Simulation summary

| Crystal | Symmetry | Case | Theory | Remark | Nitrogen adsorption energy ΔE_ads per adatom (referenced to ½ N2, negative if favorable, without zero-point correction) [eV] |
|---|---|---|---|---|---|
| cobalt (Co) | P6_3/mmc | unsupported (0001) film with a thickness of 1.19 nm, made, 6 atomic planes, ordered array of 9.6 N adatoms per nm² on the upper surface | RPBE on rescaled PBEsol geometries | not checked against measurements | 0.35 |